Calculated properties

At the DFT-PBEsol level, Pb2SiS4 (P21/m) shows an E_form of -0.6 eV per atom.
At the WC level, hexagonal K₆AgAuO₂ (P-6m2) (remark: doubtful: it includes the strain energy of another functional's geometry) shows an E_form of -0.6 eV per atom.